| compound | case | theory | remark | result |
|---|---|---|---|---|
| Si(001)-(2×1):H surface, apart from the reacting sites | reaction SiH3CH3(g) → SiH2CH3* + H* (dissociative adsorption) at the two atoms of one dimer (bare Si and bare Si), periodic surface cell, 2.36 nm² | transition-state theory on HSE06-D3(BJ)//r2SCAN+rVV10 with a ωB97M-V cluster correction | r2SCAN+rVV10 missed its lab check on barriers | log10(k/s⁻¹) from the adsorbed state at 800 °C 10.4; log10(k/s⁻¹) from the adsorbed state at 1000 °C 10.6 |
| α-cristobalite SiO2(101) surface with a single-silanol density of 4.9 nm⁻² | reaction O-Zr(C5H5)(NMe2)2* + O3 → O-Zr(C5H5)(NMe2)(NMeCH2-OOOH)* (oxidant's insertion; following O-H* + ZrCp(NMe2)3 → O-Zr(C5H5)(NMe2)2* + HNMe2; the grafted Zr is bonded to one O of the surface), periodic surface cell, 1.63 nm² | transition-state theory on HSE06-D3(BJ)//r2SCAN+rVV10 | not checked against measurements; a lower path may exist; an electron probably moves on adsorption; one determinant describes ozone poorly; the surface has already gained unpaired spins | log10(k/s⁻¹) from the adsorbed state at 100 °C 4.1; log10(k/s⁻¹) from the adsorbed state at 200 °C 5.8; log10(k/s⁻¹) from the adsorbed state at 300 °C 6.9; log10(k/s⁻¹) from the adsorbed state at 400 °C 7.6 |